MnNi<sub>2</sub>Al in Fm-3m
functional: HSE06
magnetic moment per atom: 1.49 μB/atom

ordered In<sub>0.25</sub>Ga<sub>0.75</sub>P in P3m1, (10-10)-plane biaxial strain: -3.6%
functional: r2SCAN0
calculated VBM–CBM gap: 2.12 eV

Ca<sub>2</sub>LaNbO<sub>6</sub> in R-3
functional: PBEsol
static relative permittivity: 36.1
experiment: Ca(La0.5Nb0.5)O3 (alloy, perovskite, P21/c): static permittivity = 23 (ceramic, microwave frequency)

ordered CdGe<sub>0.5</sub>Si<sub>0.5</sub>As<sub>2</sub> in I-42m
functional: PET-MAD-S 1.6 (machine-learned potential)
remark: without LO-TO splitting
highest Γ-point phonon frequency: 375 1/cm